## rutile-structured TiO2 with 1 lead substituted for titanium and 2 interstitially incorporated hydrogen per 8 formula units, T = 0 K, single domain, strain fixed at the zero-stress geometry, most favorable configuration found, SG Cm, ideal rutile cell axes, a ≤ b
r2SCAN+rVV10 with PBEsol's Born charges and ε∞ results
remark: this method missed its lab check; undoped rutile TiO2 comes out much too soft
minimum eigenvalue of the total (electronic + ionic) dielectric tensor: 17.4
middle eigenvalue of the static dielectric tensor: 38.5
maximum static dielectric eigenvalue ε_max: 61.6

## H2O/bixbyite-Y2O3(111) (clean surface), coverage 0.52 × 10¹⁴ cm⁻², molecular state
r2SCAN+rVV10 results
remark: at best metastable, as a reacted form is lower in r2SCAN+rVV10
substrate deformation energy E_def,sub: 0.10 eV
adsorbate distortion energy: 0.11 eV
interaction energy of the deformed adsorbate and surface: -1.24 eV
E_ads,nl (nonlocal dispersion part of the adsorption energy): -0.10 eV
ΔZPE of adsorption: 0.06 eV
largest harmonic wavenumber of the adsorbed species: 3866 1/cm